First-principles data

Calculations on Te on O's site in α-Al2O3 [R-3c] (net spin 1 μB at charge -1 and 0 μB at charge -2) with r2SCAN (remark: one charge is never the lowest (negative U); such energies were too low in their lab check) yield a vertical absorption energy for exciting an electron from the defect at charge -2 to the conduction band of 1.96 eV and a vertical emission energy for radiative capture of a hole by the defect in charge state -2 of 5.20 eV.
With harmonic transition-state theory on r2SCAN+rVV10//rev-vdW-DF2, we obtain for the reaction Al(EtCp)I* → AlI* + (EtCp)* on Al/Ir-terminated IrAl(110) (remark: the same calculation in rev-vdW-DF2 missed its lab check on barriers; an adsorbate's ring lies on the surface, and has nearly left its metal) a log10 of the forward rate constant in s⁻¹ at 200 °C of 9.2, a log10 of the forward rate constant in s⁻¹ at 300 °C of 10.0 and a log10 of the forward rate constant in s⁻¹ at 400 °C of 10.5.
Calculations on an O atom (bonded to 2 In and 2 Zn; 3.21 Å from the defect) at interstitial H (charge -1; as a hydroxyl; nearest metals Zn at 2.4 Å, Zn at 2.4 Å, Zn at 2.7 Å, Zn at 2.8 Å and Zn at 2.9 Å) in amorphous In-Zn-O with In:Zn = 1:3 with LAK on r2SCAN geometries (remark: such values missed their lab check; a learned potential made the glass; it may ionize in a larger cell; metals trap two of the electrons, and in HSE06 such forms are almost never as stable as charge +1; includes a lasting rearrangement of the glass) yield a ¹⁷O C_Q of -1.99 MHz.
With RPBE//rev-vdW-DF2, we obtain for dissociation of adsorbed Mo((CH3)3CN)2(N(CH3)2)2 into Mo((CH3)3CN)2(N(CH3)2) and N(CH3)2, both adsorbed, on molybdenum (110) precovered by 14.3 Al atoms per square nanometre (surface cell area 1.75 nm²) (remark: the reactant is unbound in this method, so this means little) a forward activation barrier from the adsorbed reactant of 0.13 eV.